{"formula": "VNi6Sn", "sg": "P4/mmm", "xc": "r²SCAN", "interband imaginary permittivity ε″ at 0.5 eV": 42, "interband imaginary permittivity ε″ at 0.75 eV": 77, "interband imaginary permittivity ε″ at 1 eV": 56, "interband imaginary permittivity ε″ at 1.25 eV": 67, "interband imaginary permittivity ε″ at 1.5 eV": 56, "interband imaginary permittivity ε″ at 2 eV": 31}